{"compound": "NbIr3", "space_group": "Pm-3m", "method": "PBE", "density of electronic states g(E) within roughly 0.2 eV on either side of the Fermi level [states/eV per atom]": 0.405, "Fermi velocity averaged over the Fermi surface [10⁵ m/s]": 6.035}
{"compound": "RuNiCuAl", "space_group": "P4mm", "method": "PBEsol", "density of electronic states g(E) within roughly 0.2 eV on either side of the Fermi level [states/eV per atom]": 0.982, "Fermi velocity averaged over the Fermi surface [10⁵ m/s]": 2.603}
{"compound": "Bi2Sb2P3Cl3", "space_group": "Cm", "method": "PBEsol", "calculated E_gap [eV]": 0.00}
{"compound": "InGeSbTe4", "space_group": "I-4m2", "system": "at 2 GPa", "method": "r2SCAN", "density of electronic states g(E) within roughly 0.2 eV on either side of the Fermi level [states/eV per atom]": 0.304}
{"compound": "ScBiFe2O6", "space_group": "R3", "system": "spins ferromagnetic", "method": "PBEsol", "remark": "doubtful: it includes the strain energy of another functional's geometry", "E_form [eV/atom]": -1.76}
{"compound": "Pt2AuAg", "space_group": "P2/m", "method": "AM05", "remark": "doubtful: it includes the strain energy of another functional's geometry", "E_form [eV/atom]": -0.02}
{"compound": "NbTa", "space_group": "R-3m", "method": "PW91", "density of electronic states g(E) within roughly 0.2 eV on either side of the Fermi level [states/eV per atom]": 1.399}
{"compound": "Sc3InAl3N7", "space_group": "I4mm", "method": "PET-OMat-S+D3(BJ) (machine-learned potential)", "remark": "without LO-TO splitting", "highest optical phonon frequency at Γ [cm^-1]": 823}